AlRh2Nd2 in Cmce by r2SCAN meta-GGA -> mass per unit volume 8.05 g/cm3, energy relative to competing phases 13 meV atom⁻¹, DOS(EF) 0.83 per eV per atom
AuAs(1 0 1) slab in P4_2/mmc, slab: large by the study of adsorption in BEEF-vdW (on RPBE's structures) -> BEEF-vdW ensemble spread in ΔE_ads(COOH) 0.18 eV, BEEF-vdW ensemble spread in ΔE_ads(HCOO) 0.20 eV, BEEF-vdW ensemble standard deviation of E_ads(COOH) − E_ads(HCOO) 0.10 eV
Co8Si15As in F-43m, no spin by r2SCAN meta-GGA -> volume 12.6 Å³/atom
CdMg4S5 in I-4m2 by r2SCAN meta-GGA -> volume 23.2 Å³/atom
Zr4H in P3m1 by r2SCAN meta-GGA (remark: the magnetic order is undecided) -> net magnetic moment μ 0.06 μ_B/atom
YLuCs2Si2S8 in P1 by PBEsol, at the ground state's structure -> estimated EC − E_5d(Ce³⁺) 0.65 eV
Cu6P2Se5S3 in Pm by r2SCAN meta-GGA -> enthalpy of formation -0.27 eV/atom
BeZn2MgO4 in I-42m by HSE06 hybrid DFT -> computed band gap 3.98 eV
CsK2Sb in Fm-3m by HSE06+D3 -> net magnetic moment μ 0.00 μ_B/atom
Ti4La2BaNa2O13 in I4/mmm by r2SCAN meta-GGA -> enthalpy of formation -3.32 eV/atom
Ru2TaGe in I4/mmm by r2SCAN meta-GGA -> bulk modulus 261 GPa
In15Ba24SbP32 in P1 by r2SCAN meta-GGA -> modulus of rigidity 22 GPa, Young's modulus of elasticity 55 GPa